Computed values

## monoclinic Ba5Sb2O2 (C2/m)
MACE-MPA-0 (machine-learned potential) results
elastic Debye temperature θD: 169.8 K

## orthorhombic Mo3GeSi5(010) surface (Imm2), 9.6 Å thin film
r2SCAN results
mean nearest-neighbor separation: 2.558 Å
extent of the slab's atomic coordinates along the surface normal: 8.013 Å
minimum nearest-neighbour distance: 2.503 Å

## tetragonal TiWRu3Co3 (P-4m2), neutral Co-on-Ru antisite defect (next to 6 Co, 2 Ru, 2 Ti and 2 W), supercell size: 32 atoms
HSE06 results
density of electronic states g(E) within roughly 0.4 eV on either side of the Fermi level: 0.639 states/eV per atom

## rhombohedral SrSnS3(11-20) surface (R-3), 13.6 Å thin film
r2SCAN results
electron affinity (EA): 4.38 eV

## rhombohedral Ti4Ir2Co(0001) surface (R-3m), 13.8 Å thin film
BEEF-vdW results
WF: 3.18 eV

## triclinic Pd3Bi2MnO8 (P-1), Sb at the Bi position, 1 in every 4 substituted
PBEsol results
substitution energy: 0.21 eV

## orthorhombic VWAsP (Pmn21)
rMS-RPBEl results
calculated electronic band gap: 0.00 eV

## monoclinic Sr2ScZrO6 (C2/m), N at the O position (3-fold site), 1 in every 18 substituted
r2SCAN results
density of electronic states g(E) within roughly 0.4 eV on either side of the Fermi level: 0.653 states/eV per atom

## hexagonal Cr3GaC2 (P63/mmc)
r2SCAN+rVV10 results
density of electronic states g(E) within roughly 0.4 eV on either side of the Fermi level: 0.453 states/eV per atom
spin polarization near EF: 43.78 %
highest spin magnetic moment among all atomic sites: 1.860 μB

## trigonal Hf3S3Se2Te (P3m1), Cl at the Te position, 1 in every 4 substituted
r2SCAN results
remark: doubtful: it includes the strain energy of another functional's geometry
substitution energy: -1.24 eV

## monoclinic Y6ScGaN8 (P2/m), neutral interstitial Li, 32-atom supercell, elemental reference states
HSE06 results
remark: doubtful: it includes the strain energy of another functional's geometry
defect formation enthalpy ΔHf: 0.60 eV

## orthorhombic MgLa2Zn3Al4 (C222), Ga at the Al position (site 1 of 3), 1 in every 12 substituted
PBEsol results
density of electronic states g(E) within roughly 0.4 eV on either side of the Fermi level: 0.339 states/eV per atom

## monoclinic Ta3Mo8(110) surface (C2/m), 8.3 Å thin film
rev-vdW-DF2 results
WF: 4.34 eV

## Zr4NiGa (I422)
PBEsol results
density of electronic states g(E) within roughly 0.2 eV on either side of the Fermi level: 1.109 states/eV per atom
Hill shear modulus: 23.40 GPa
Young's modulus E in the Hill approximation: 65.97 GPa
elastic modulus C11: 174.4 GPa
elastic modulus C12: 100.2 GPa
elastic modulus C13: 100.9 GPa

## monoclinic InGaAl8As8Sb2 (C2)
r2SCAN results
heat of formation: -0.50 eV/atom

## monoclinic Mg2Pd2In3(100) surface (C2/m), 9.1 Å thin film
r2SCAN results
mean nearest-neighbor separation: 2.671 Å
extent of the slab's atomic coordinates along the surface normal: 7.588 Å
minimum nearest-neighbour distance: 2.630 Å

## orthorhombic YAuSi (Cmc21)
r2SCAN+SOC results
density of electronic states g(E) within roughly 0.4 eV on either side of the Fermi level: 0.381 states/eV per atom

## orthorhombic ZnAlNO(100) surface (Pca21), 5.5 Å thin film
r2SCAN results
E_surf: 1.48 J/m2

## Ca4TiN4 (P-1), Bi substituting for Ti, 1 in 4
r2SCAN results
a: 6.053 Å
b-axis lattice constant: 6.031 Å
c-axis length: 9.051 Å
mean distance between the dopant and its 4 nearest neighbours: 2.230 Å
change in average atomic volume: 2.364 %

## Sr3TiO5 (I4/mcm), Zr substituting for Ti, 1 in 4
HSE06 results
calculated widest gap in the density of states around EF: 4.560 eV
calculated HOMO-LUMO gap: 4.560 eV

## tetragonal ScNi2Ag (P4/mmm)
rev-vdW-DF2 results
density of electronic states g(E) within roughly 0.4 eV on either side of the Fermi level: 0.451 states/eV per atom

## tetragonal Nb2Au3(110) surface (I4/mmm), 8.1 Å thin film
HSE06 results
density of electronic states g(E) within roughly 0.2 eV on either side of the Fermi level: 0.665 states/eV per atom

## hexagonal TiB2
PBEsol results
density of electronic states g(E) within roughly 0.4 eV on either side of the Fermi level: 0.134 states/eV per atom

## monoclinic CuZnP2O7 (C2/c)
mBJ results
highest spin magnetic moment among all atomic sites: 0.852 μB

## CaLaZn (I4mm)
WC results
calculated electronic band gap: 0.00 eV

## tetragonal PuPd2Si2 (I4/mmm)
OFR2 results
remark: not the ground state
density of electronic states g(E) within roughly 0.2 eV on either side of the Fermi level: 1.250 states/eV per atom
spin polarization near EF: 46.15 %
highest spin magnetic moment among all atomic sites: 4.919 μB

## tetragonal Nb2PtNi (P4/mmm), Al at the Ni position, 1 in every 8 substituted
r2SCAN results
density of electronic states g(E) within roughly 0.4 eV on either side of the Fermi level: 0.666 states/eV per atom

## Mg2Rh6C (Fm-3m), (111) surface, 4.5 Å film
r2SCAN results
E_surf: 2.07 J/m2

## trigonal Pd7Cu2 (P-31m)
SevenNet-l3i5 (machine-learned potential) results
elastic modulus C44: 43.72 GPa
Hill-averaged Poisson ratio: 0.363

## tetragonal ScRuNiSi2 (I-4m2)
PBEsol results
compression modulus: 171 GPa

## trigonal CaMgCu2P2 (P-3m1), neutral P interstitial, 24-atom supercell, elemental reference states
PBEsol results
defect formation enthalpy ΔHf: 1.86 eV

## triclinic Nb5S2 (P-1)
AM05 results
density of electronic states g(E) within roughly 0.4 eV on either side of the Fermi level: 0.722 states/eV per atom